First-principles data

crystal  symmetry  theory  remark  enthalpy of mixing ΔH_mix from the P-1 end members ScPS4 and ScAsS4 [meV atom⁻¹]
Sc2AsPS8  P1  LDA  doubtful: it includes the strain energy of another functional's geometry  2.332